{"compound": "Nb2Cr3Mo", "space_group": "R-3m", "method": "rSCAN", "remark": "doubtful: it includes the strain energy of another functional's geometry", "excess enthalpy over a mechanical mixture of Fd-3m NbCr2 and Fd-3m NbMo2 [meV atom⁻¹]": 26.58}